* the gas-phase dissociative electron attachment e⁻ + SnCl2 → SnCl⁻ + Cl: ωB97M-V//ωB97X-D3(BJ) (remark: not checked against measurements) thermodynamic threshold energy at 0 K 2.61 eV
* the gas-phase dissociative electron attachment e⁻ + PdMe2 → PdMe⁻ + CH3: r2SCAN-D4//ωB97X-D3(BJ) (remark: not checked against measurements) thermodynamic threshold energy at 0 K 1.01 eV
* the gas-phase dissociative ionization e⁻ + dmae → CH2NMe2 + HCHO⁺ + 2 e⁻, parent molecule: 2-dimethylaminoethoxyl radical: CCSD(T)//ωB97X-D3(BJ) (remark: not checked against measurements) thermodynamic threshold energy at 0 K 10.98 eV
* electron-impact fragmentation of IrBr(CO)₃ gas into the cation Ir(CO)₃⁺ and the atomic anion Br⁻: r2SCAN-D4//ωB97X-D3(BJ) (remark: not checked against measurements) thermodynamic threshold energy at 0 K 8.08 eV
* the gas-phase dissociative electron attachment e⁻ + BBr2I → BBr2 + I⁻: CCSD(T)//ωB97X-D3(BJ) (remark: not checked against measurements) thermodynamic threshold energy at 0 K 0.39 eV
* gas-phase dissociative ionization e⁻ + SrMe2 → SrMe⁺ + CH3 + 2 e⁻: B2GP-PLYP-D3(BJ)//ωB97X-D3(BJ) (remark: not checked against measurements) thermodynamic threshold energy at 0 K 7.03 eV
* gas-phase dissociative electron attachment e⁻ + ReMe → Re + CH3⁻: ωB97M-V//ωB97X-D3(BJ) (remark: not checked against measurements) thermodynamic threshold energy at 0 K 1.99 eV
* gas-phase dissociative ionization e⁻ + Nb(NtBu) → Nb + NtBu⁺ (rearranged) + 2 e⁻: ωB97M-V//ωB97X-D3(BJ) (remark: not checked against measurements; unsure, as CCSD(T) disagrees) thermodynamic threshold energy at 0 K 11.05 eV
* the gas-phase ion-pair formation e⁻ + RhCp(CO)(CNMe) → RhCp(CNMe)⁻ + CO⁺ + e⁻, CNMe: methyl isocyanide: B2GP-PLYP-D3(BJ)//ωB97X-D3(BJ) (remark: not checked against measurements; spin-contaminated) thermodynamic threshold energy at 0 K 15.58 eV
* ionizing electron–Ti(NCO)₄ collision producing Ti(NCO)₃ + NCO⁺ + 2e in the gas phase: B2GP-PLYP-D3(BJ)//ωB97X-D3(BJ) (remark: not checked against measurements) thermodynamic threshold energy at 0 K 16.09 eV
* gas-phase EI fragmentation pathway PHBr + e⁻ → PH + Br⁺ + 2e⁻: CCSD(T)//ωB97X-D3(BJ) (remark: not checked against measurements) thermodynamic threshold energy at 0 K 14.31 eV
* gas-phase dissociative electron attachment e⁻ + InMePh → InMe + Ph⁻: PBE0-D3(BJ)//ωB97X-D3(BJ) (remark: not checked against measurements) thermodynamic threshold energy at 0 K 0.61 eV
* electron-impact fragmentation of ReO₂H gas into the cation ReO₂⁺ and the atomic anion H⁻: B2GP-PLYP-D3(BJ)//ωB97X-D3(BJ) (remark: not checked against measurements; a ground state's spin is unsure) thermodynamic threshold energy at 0 K 11.71 eV
* gas-phase dissociative ionization e⁻ + IrCp(C2H4) → IrCp⁺ + C2H4 + 2 e⁻: CCSD(T)//ωB97X-D3(BJ) (remark: not checked against measurements) thermodynamic threshold energy at 0 K 9.39 eV
* neutral loss of HCO on electron ionization of gaseous CF₃CHO (products: CF₃⁺ + HCO + 2 e⁻), parent molecule: trifluoroacetaldehyde: CCSD(T)//ωB97X-D3(BJ) thermodynamic threshold energy at 0 K 12.57 eV
* gas-phase dissociative ionization e⁻ + GeHEt → GeH⁺ + C2H5 + 2 e⁻: r2SCAN-D4//ωB97X-D3(BJ) (remark: not checked against measurements) thermodynamic threshold energy at 0 K 10.32 eV
* InI⁺ + H + 2e⁻ channel in electron ionization of gaseous InHI: CCSD(T)//ωB97X-D3(BJ) (remark: not checked against measurements) thermodynamic threshold energy at 0 K 9.60 eV
* dissociative electron attachment to gas-phase B(SiH₃) giving B⁻ + SiH₃: B2GP-PLYP-D3(BJ)//ωB97X-D3(BJ) (remark: not checked against measurements; a structure keeps a stray imaginary mode) thermodynamic threshold energy at 0 K 2.19 eV
* the gas-phase dissociative electron attachment e⁻ + TaOI2 → TaI2 + O⁻: PBE0-D3(BJ)//ωB97X-D3(BJ) (remark: not checked against measurements; a ground state's spin is unsure) thermodynamic threshold energy at 0 K 6.59 eV
* electron-attachment-induced cleavage of vapor-phase CHFBrI into neutral CHBrI and the atomic fluorine anion: ωB97M-V//ωB97X-D3(BJ) (remark: not checked against measurements) thermodynamic threshold energy at 0 K 1.22 eV
* O-loss channel forming SCl⁻ in DEA to gaseous SOCl: B2GP-PLYP-D3(BJ)//ωB97X-D3(BJ) (remark: not checked against measurements) thermodynamic threshold energy at 0 K 2.29 eV
* the gas-phase dissociative ionization e⁻ + IrO2(OH) → IrO(OH)⁺ + O + 2 e⁻: r2SCAN-D4//ωB97X-D3(BJ) (remark: not checked against measurements) thermodynamic threshold energy at 0 K 14.66 eV
* the gas-phase dissociative electron attachment e⁻ + GeH2(CO) → GeH(CO) + H⁻: r2SCAN-D4//ωB97X-D3(BJ) (remark: not checked against measurements) thermodynamic threshold energy at 0 K 1.92 eV
* electron-attachment-induced cleavage of vapor-phase NbOBr₂ into neutral NbOBr and the atomic bromine anion: CCSD(T)//ωB97X-D3(BJ) (remark: not checked against measurements; some of this molecule's thresholds have a large triples correction) thermodynamic threshold energy at 0 K 0.97 eV
* the gas-phase dissociative ionization e⁻ + B2H6 → BH3⁺ + BH3 + 2 e⁻: PBE0-D3(BJ)//ωB97X-D3(BJ) (remark: not checked against measurements) thermodynamic threshold energy at 0 K 13.63 eV
* electron-impact fragmentation of WH₂F₃ gas into the cation WHF₃⁺ and the atomic anion H⁻: r2SCAN-D4//ωB97X-D3(BJ) (remark: not checked against measurements) thermodynamic threshold energy at 0 K 10.04 eV
* the gas-phase ion-pair formation e⁻ + GaMe2(iPr) → GaMe(iPr)⁺ + CH3⁻ + e⁻: B2GP-PLYP-D3(BJ)//ωB97X-D3(BJ) (remark: not checked against measurements) thermodynamic threshold energy at 0 K 8.93 eV
* the gas-phase dissociative electron attachment e⁻ + GeCl3(NiPr2) → GeCl3 + NiPr2⁻: B2GP-PLYP-D3(BJ)//ωB97X-D3(BJ) (remark: not checked against measurements) thermodynamic threshold energy at 0 K 2.40 eV
* Cl-loss channel forming SiCl(OH)⁻ in DEA to gaseous SiCl₂(OH): B2GP-PLYP-D3(BJ)//ωB97X-D3(BJ) (remark: not checked against measurements) thermodynamic threshold energy at 0 K 2.30 eV
* electron-impact fragmentation of FeOF gas into the cation FeO⁺ and the atomic anion F⁻: CCSD(T)//ωB97X-D3(BJ) (remark: not checked against measurements; some of this molecule's thresholds have a large triples correction; a ground state's spin is unsure) thermodynamic threshold energy at 0 K 10.38 eV
* gas-phase dissociative ionization e⁻ + Te(OMe)2 → Te(OMe)⁺ + OCH3 + 2 e⁻: CCSD(T)//ωB97X-D3(BJ) (remark: not checked against measurements) thermodynamic threshold energy at 0 K 10.76 eV
* gas-phase dissociative ionization e⁻ + n-C3F7OCH3 → n-C3F7⁺ + OCH3 + 2 e⁻, parent molecule: heptafluoropropyl methyl ether: B2GP-PLYP-D3(BJ)//ωB97X-D3(BJ) (remark: this method's mean absolute error is over its lab check's limit) thermodynamic threshold energy at 0 K 13.37 eV